First-principles data

Formula & Space group & Functional & Volume [A^3/atom] \\
\hline
Sn2Ge2S7Se & P3m1 & rev-vdW-DF2 & 21.8 \\